Computed values

- monoclinic Rb2BaThS4 [P2/m, No. 10]: DFT (PBEsol) static dielectric constant 12.4
- NbWC [P3m1]: PET-MAD-S 1.6 (machine-learned potential) shear modulus (Hill average) 109.9 GPa, Young's modulus (Hill average) 289.1 GPa, elastic constant C11 425.1 GPa, elastic constant C12 161.6 GPa, elastic constant C13 182.0 GPa, elastic constant C33 446.6 GPa
- CsAuZnTe2 [Cmme]: BEEF-vdW (remark: doubtful) mean electron effective mass 0.37 m_e
- monoclinic In3GaP3Sb [Cm, No. 8]: DFT (PBEsol) shear modulus (Hill average) 29.98 GPa, Young's modulus (Hill average) 77.24 GPa, Poisson's ratio (Hill average) 0.288, Vickers hardness (empirical estimate) 4.527 GPa, longitudinal speed of sound in a polycrystal 4.481 km/s, transverse speed of sound in a polycrystal 2.445 km/s
- Pb3GeSSe3 [Cm]: HSE06 hybrid DFT computed smallest direct gap 0.994 eV
- hexagonal Ti2RhPtSi2 [P-6m2, No. 187]: HSE06 hybrid DFT lowest optical phonon at the zone centre (negative if imaginary) 62.87 cm⁻¹
- GeGaSbSe [P3m1]: BEEF-vdW lowest optical phonon at the zone centre (negative if imaginary) 54.49 cm⁻¹
- cubic Mg2Ag6B [Fm-3m, No. 225], keeping the Mg2Pt6B lattice: r2SCAN meta-GGA mean distance to the nearest neighbour 2.267 Å, mean distance from the Ag site to its first shell of neighbours 2.098 Å